Calculated properties

When a free-standing (111) slab of cubic (Fm-3m) ZrO2 with 5 cation layers (2 O replaced by NH on each surface per 45 Å² cell) is calculated with r2SCAN+rVV10 (remark: not checked against measurements; the film left that phase as it relaxed, and what it became depends on the search; sensitive to the arrangement of H; the k-mesh can miss a band edge), the ionisation potential averaged over the two faces is 5.53 eV, the mean of the top- and bottom-surface EAs is 2.05 eV and the theoretical band-gap energy (counting any surface states) is 3.48 eV.

We ran one-shot HSE06 on r2SCAN+rVV10 orbitals and geometries on a substrate-free HfO2 film with a thickness of 6 cation layers, cut parallel to the (111) plane of the polar Pca21 crystal (polarization along c, 1 OH⁻ adsorbed on the positive surface and 1 H⁺ on the negative surface per 45 Å² cell) (remark: not checked against measurements; sensitive to the arrangement of H; the k-mesh can miss a band edge) and found that its ionization energy I at the face with positive polarization charge is 7.29 eV, its ionization energy (IE) at the face with negative polarization charge is 6.73 eV, its P+ surface electron affinity is 1.63 eV, its P− surface electron affinity is 1.07 eV and its theoretical band-gap energy (counting any surface states) is 5.66 eV.

When a free-standing (110)-cut slab of CaF₂-type CeO2 (Fm-3m) containing 8 cation planes (top and bottom surfaces each with 1 × (3 O exchanged for 2 N) per 42 Å² cell) is calculated with one-shot HSE06 on r2SCAN+rVV10 orbitals and geometries (remark: not checked against measurements; the k-mesh can miss a band edge), the ionisation potential averaged over the two faces is 4.67 eV.

We ran one-shot HSE06 on r2SCAN+rVV10 orbitals and geometries on a free-standing (111) film of 6 cation layers cut from polar orthorhombic (Pca21) HfO2 (polar axis c, with 1 × (OH⁻ added on the positive face and H⁺ added on the negative face), doped with 2 La for Hf and 1 O vacancy per 45 Å² cell, dopants in the middle layers) (remark: not checked against measurements; sensitive to the arrangement of H; the k-mesh can miss a band edge) and found that its ionization energy I at the face with positive polarization charge is 7.29 eV, its ionization energy (IE) at the face with negative polarization charge is 6.76 eV, its P+ surface electron affinity is 1.97 eV, its P− surface electron affinity is 1.44 eV and its theoretical band-gap energy (counting any surface states) is 5.32 eV.